DFT results

When the reaction O-H* + O-GaCl2* → (O)2GaCl* + HCl (later ligand exchange; following O-H* + GaCl3 → O-GaCl2* + HCl; the grafted Ga is bonded to one O and one OH of the surface) on OH-covered a-SiO2 with 4.1 OH sites per nm² (simulation box cross-sectional area: 1.45 nm2) is calculated with transition-state theory on rev-vdW-DF2//r2SCAN+rVV10 (remark: r2SCAN+rVV10 missed its lab check on barriers; one patch of a glass that a learned potential made; the products lie above the transition state), the decadic logarithm of the unimolecular rate constant in s⁻¹ for barrier crossing at 100 °C is -3.9, the decadic logarithm of the unimolecular rate constant in s⁻¹ for barrier crossing at 200 °C is -0.2, the decadic logarithm of the unimolecular rate constant in s⁻¹ for barrier crossing at 300 °C is 2.2 and the decadic logarithm of the unimolecular rate constant in s⁻¹ for barrier crossing at 400 °C is 3.8.
When the reaction Si-H* + InEt3 → Si-InEt2* + C2H6 (ligand exchange on a hydrogen-ended surface) on Si(100)-(2×1), with one H on each dimer atom (1.18 nm² cell) is calculated with transition-state theory on rev-vdW-DF2//r2SCAN+rVV10 (remark: not checked against measurements), the log_10 k(100 °C) for barrier crossing by the adsorbed reactant (k in s⁻¹) is 1.4, the log_10 k(200 °C) for barrier crossing by the adsorbed reactant (k in s⁻¹) is 3.7, the log_10 k(300 °C) for barrier crossing by the adsorbed reactant (k in s⁻¹) is 5.2 and the log_10 k(400 °C) for barrier crossing by the adsorbed reactant (k in s⁻¹) is 6.3.
We ran transition-state theory on HSE06-D3(BJ)//r2SCAN+rVV10 with a ωB97M-V cluster correction on the etch step (*Ge)Ge(OH)3 + H2O(g) + NH3(g) → *GeH + Ge(OH)4(g) + NH3(g) (H2O breaking the last Ge-Ge back bond, with NH3 as the proton's relay; once the site has reacted with 2 H2O) on (111) surface of germanium with every outermost atom terminated by a single hydrogen atom (simulation box with 1.25 nm² in-plane area) (remark: r2SCAN+rVV10 missed its lab check on barriers) and found that its log10 of the forward rate constant (s⁻¹) at 25 °C, starting from the adsorbed reactant is -7.5, its log10 of the forward rate constant (s⁻¹) at 250 °C, starting from the adsorbed reactant is 0.6 and its log10 of the forward rate constant (s⁻¹) at 600 °C, starting from the adsorbed reactant is 4.8.
We ran transition-state theory on r2SCAN+rVV10 on the reaction N-H* + N-Ta(NH2)4* → (N)2Ta(NH2)3* + NH3 (condensation; following N-H* + TaCl5 → N-TaCl4* + HCl and then N-TaCl4* + NH3 → N-TaCl3(NH2)* + HCl and then N-TaCl3(NH2)* + NH3 → N-TaCl2(NH2)2* + HCl and then N-TaCl2(NH2)2* + NH3 → N-TaCl(NH2)3* + HCl and then N-TaCl(NH2)3* + NH3 → N-Ta(NH2)4* + HCl; the grafted Ta is bonded to one NH of the surface) on (0001) surface of β-Si3N4 covered with NH2 (6.0 nm⁻²) and NH (6.0 nm⁻²) (simulation box cross-sectional area: 1.50 nm2) (remark: not checked against measurements; may be largely strain) and found that its decadic logarithm of the unimolecular rate constant in s⁻¹ for barrier crossing at 100 °C is -2.9, its decadic logarithm of the unimolecular rate constant in s⁻¹ for barrier crossing at 200 °C is 0.0, its decadic logarithm of the unimolecular rate constant in s⁻¹ for barrier crossing at 300 °C is 1.9 and its decadic logarithm of the unimolecular rate constant in s⁻¹ for barrier crossing at 400 °C is 3.2.